Calculations on the (001) surface of MnP-type PdGe (space group Pnma) (12.4 Å film) with PBE (remark: doubtful: it includes the strain energy of another functional's geometry) yield a surface energy of 1.20 J/m2.
With PBE, we obtain for the (11-20) facet of ScCrC2 (space group P63/mmc, no. 194) (6.5 Å thick layer) (remark: doubtful) a surface energy of 2.60 J/m2.
With PET-OMat-S (machine-learned potential), we obtain for the (10-10) facet of TiCrP (space group P-62m, no. 189) (11.1 Å thick layer) a surface energy of 2.36 J/m2.
Calculations on the (110) surface of NaSi2N3 (space group Cmc21) (14.3 Å film) with revTPSS (remark: doubtful: it includes the strain energy of another functional's geometry) yield a surface energy of 1.43 J/m2.
With PBE, we obtain for the (100) facet of TiMo2RuN2 (space group Imm2, no. 44) (4.2 Å thick layer) (remark: doubtful: it includes the strain energy of another functional's geometry) a surface energy of 1.65 J/m2.
Calculations on the (11-20) surface of Cu6Zn (space group R-3m) (3.8 Å film) with PET-MAD-S 1.6 (machine-learned potential) yield a surface energy of 1.78 J/m2.
With MACE-MPA-0 (machine-learned potential), we obtain for the (11-20) surface of In3NPAs (space group P3m1) (8.1 Å film) a surface energy of 0.34 J/m2.
With MACE-MPA-0 (machine-learned potential), we obtain for the (110) facet of ditantalum pentoxide (Ta2O5) (space group Cmmm, no. 65) (3.7 Å thick layer) a surface energy of 0.56 J/m2.
Calculations on the (110) facet of Fe2Co3Al (space group P4/mmm, no. 123) (6.1 Å thick layer) with PET-OMat-S (machine-learned potential) yield a surface energy of 2.22 J/m2.
Calculations on the (11-20) facet of NiAuCu2In2 (space group P3m1, no. 156) (8.8 Å thick layer) with MACE-MPA-0 (machine-learned potential) yield a surface energy of 0.71 J/m2.
With SevenNet-0 (machine-learned potential), we obtain for the (100) facet of WMo (space group Cmmm, no. 65) (6.3 Å thick layer) a surface energy of 4.22 J/m2.
With PET-OMAD-S (machine-learned potential), we obtain for the (11-20) facet of Ti2NCl (space group P-6m2, no. 187) (6.0 Å thick layer) a surface energy of 1.17 J/m2.
With PBE, we obtain for the (010) surface of TaWSi4 (space group Cmmm) (4.0 Å film) a surface energy of 2.26 J/m2.
Calculations on the (010) facet of AuCuIn8 (space group C222, no. 21) (18.3 Å thick layer) with PBE yield a surface energy of 0.37 J/m2.
Calculations on the (100) facet of BaPtSi3 (space group I4mm, no. 107) (6.6 Å thick layer) with SevenNet-l3i5 (machine-learned potential) yield a surface energy of 0.64 J/m2.
Calculations on the (001) facet of FeB-type titanium monosilicide (space group Pnma, no. 62) (7.5 Å thick layer) with PBE yield a surface energy of 2.43 J/m2.